First-principles data

r²SCAN run on cubic In3Sn [Pm-3m] (remark: doubtful) finished: density of states within about 0.4 eV of the Fermi level = 0.520 states/eV per atom
SOGGA run on cubic AuCTi3 [Pm-3m] finished: density of states within about 0.4 eV of the Fermi level = 0.690 states/eV per atom
HSE06 run on monoclinic Co8NbTi3 [Cm], substitutional zirconium on the titanium site (next to 12 Co and 4 Ti), 1 in 9 finished: density of states within about 0.4 eV of the Fermi level = 0.901 states/eV per atom
BLYP run on cubic TiV4W [F-43m], substitutional chromium on the tungsten site, 1 in 4 finished: density of states within about 0.4 eV of the Fermi level = 1.368 states/eV per atom
r2SCAN+D3(BJ)-ATM run on A15 AuNb3, substitutional tungsten on the niobium site, 1 in 24 finished: density of states within about 0.4 eV of the Fermi level = 1.127 states/eV per atom
r²SCAN run on monoclinic Cu2GeHgSe2Te2 [C2], substitutional arsenic on the tellurium site, 1 in 8 finished: density of states within about 0.4 eV of the Fermi level = 0.290 states/eV per atom
PBEsol run on Fe2Co2PtNi3 [Pmm2], neutral O interstitial, 32-atom cell finished: density of states within about 0.4 eV of the Fermi level = 0.885 states/eV per atom, spin polarisation near the Fermi level = -40.64 %, net spin moment of the cell = 44.55 μB, largest spin moment on one atom = 2.872 μB
PBEsol run on rhombohedral LaRhSn2 [R-3m], substitutional cobalt on the rhodium site, 1 in 8 finished: density of states within about 0.4 eV of the Fermi level = 0.557 states/eV per atom
r2SCAN+SOC run on La2Rh3Al [R-3m], neutral La vacancy, 24-atom cell finished: density of states within about 0.4 eV of the Fermi level = 0.445 states/eV per atom
r²SCAN run on IrCo6Pt [P-6m2], neutral N interstitial, 24-atom cell finished: density of states within about 0.4 eV of the Fermi level = 0.752 states/eV per atom, spin polarisation near the Fermi level = -55.39 %, largest spin moment on one atom = 2.026 μB
r²SCAN run on Sc2CoSi2 [P4/mbm], neutral Sc vacancy, 30-atom cell finished: density of states within about 0.4 eV of the Fermi level = 0.654 states/eV per atom
TM run on orthorhombic Ge4IrPt3Sc2 [C222] finished: density of states within about 0.4 eV of the Fermi level = 0.447 states/eV per atom
LDA run on Y3AlC3 [Pmma], Sn substituting for Al, 1 in 4 finished: density of states within about 0.4 eV of the Fermi level = 0.316 states/eV per atom
rMS-RPBEl run on tetragonal CoMn2Ni [P4/mmm] finished: density of states within about 0.4 eV of the Fermi level = 0.498 states/eV per atom, spin polarisation near the Fermi level = 64.05 %, largest spin moment on one atom = 3.422 μB
AM05 run on cubic palladium silicide [Fm-3m], substitutional gallium on the silicon site, 1 in 8 finished: density of states within about 0.4 eV of the Fermi level = 0.447 states/eV per atom
r²SCAN run on tetragonal Rh9W2Zn [P4/mmm], substitutional palladium on the rhodium site (site 4 of 4), 5.56% Pd finished: density of states within about 0.4 eV of the Fermi level = 0.721 states/eV per atom